Q: What does HSE12s give for In2SSe2 (Cm, #8)?
A: The theoretical band gap is 1.88 eV.

Task: estimate the HSE result for Ca2InRh3 (R-3m, #166).
Answer: theoretical band gap 0.00 eV

Q: What does optPBE-vdW give for Ta3Ge5As (C2)?
A: The theoretical band gap is 0.00 eV.

Q: What does vdW-DF2 give for S2Ta (R-3m, #166) (applied [11-20]–[1-100] shear of +6.75%)?
A: The theoretical band gap is 0.00 eV.

Q: What does HSE give for Rb2PbZnF6 (Fm-3m)?
A: The theoretical band gap is 5.49 eV.

Task: estimate the LDA result for wurtz-stannite CdCu2S4Si ([010] axis strained uniaxially by +0.75%).
Answer: theoretical band gap 0.97 eV
In experiments on unstrained CdCu2S4Si (wurtz-stannite, Pmn21), the band gap is 2.45 eV (300 K, indirect).

Q: What does HSE give for Cu7Te (Fm-3m, #225) (using the Pd7Te cell parameters)?
A: The theoretical band gap is 0.00 eV.

Q: What does HSE give for RhPt2Si (C2/m)?
A: The theoretical band gap is 0.00 eV.

Task: estimate the r2SCAN+SOC result for Pb2SSe3Sn2 (Pmm2, #25) ([010] axis strained uniaxially by +1.5%).
Answer: theoretical band gap 0.00 eV

Task: estimate the LAK result for Al3In2P4Sb (R3m, #160).
Answer: theoretical band gap 1.20 eV

Task: estimate the HSE result for Ca2MgNSn (P4/mmm, #123).
Answer: theoretical band gap 0.00 eV

Task: estimate the HSE result for Al5Pt2Rh3 (P4/mmm, #123).
Answer: theoretical band gap 0.00 eV

Task: estimate the MGGAC result for NiMoF6 (R-3).
Answer: theoretical band gap 0.93 eV

Task: estimate the sX-LDA result for HgMgO6Zn4 (C2, #5).
Answer: theoretical band gap 1.73 eV

Task: estimate the HSE result for Hg3MgSSe2Te (Cm, #8) (-2.4% isotropic strain within the (100) plane).
Answer: theoretical band gap 0.87 eV

Q: What does HSE give for AlAs2In3Sb2 (R3m, #160) ((0001)-plane biaxial strain: +2.4%, cell clamped out of plane)?
A: The theoretical band gap is 0.00 eV.

Task: estimate the HSEsol result for Ag3Sc2Zr (P4/mmm, #123).
Answer: theoretical band gap 0.00 eV

Task: estimate the HSEsol+SOC result for PdSi (P4/nmm, #129).
Answer: theoretical band gap 0.00 eV
In the lab, PdSi (B31, Pnma) shows a band gap of 0 eV (a metal, no gap).

Task: estimate the Hartree-Fock result for Mo3SSe7W (P3m1, #156) (under an applied pressure of 6 GPa) (remark: doubtful: the k-mesh, or the interpolation on it, may be too coarse).
Answer: theoretical band gap 4.29 eV

Q: What does r²SCAN give for Cu3PY (I4mm, #107) (using the YRh3P cell parameters)?
A: The theoretical band gap is 0.00 eV.

Q: What does HSE give for O6PdV2 (P-1, #2) (using the CuV2O6 cell parameters)?
A: The theoretical band gap is 2.24 eV.

Task: estimate the GGA-PBEsol result for Ti4W (I4/m, #87).
Answer: theoretical band gap 0.00 eV

Q: What does GW (G0W0 from r2SCAN) give for F6HgNi (R-3, #148)?
A: The theoretical band gap is 3.45 eV.

Q: What does HSE give for BaCdF4 (Cmc2_1, #36)?
A: The theoretical band gap is 5.77 eV.

Q: What does GW (G0W0 from r2SCAN) give for Ag2Se (Cmcm, #63)?
A: The theoretical band gap is 1.18 eV.
Experimentally, Ag2Se (P212121) has a band gap of 0.07 eV (approximate).

Task: estimate the HSE result for CoGeMnZr (F-43m, #216) (+1.5% isotropic strain within the (001) plane).
Answer: theoretical band gap 1.08 eV

Q: What does r²SCAN give for La2OTe2 (Ibam, #72)?
A: The theoretical band gap is 0.63 eV.

Q: What does HISS give for CuPt2Zr (I4/mmm, #139)?
A: The theoretical band gap is 0.00 eV.

Task: estimate the r²SCAN result for rhombohedral BaBiO3 ([0001] axis strained uniaxially by -0.8%).
Answer: theoretical band gap 0.39 eV

Q: What does AM05 give for Ca2O8Sn3 (C2/m, #12) ([010] axis strained uniaxially by -1%)?
A: The theoretical band gap is 2.77 eV.

Task: estimate the HSE03 result for Al2BP3 (Immm, #71).
Answer: theoretical band gap 0.00 eV

Q: What does HSE12s give for Co3N (P6322)?
A: The theoretical band gap is 0.00 eV.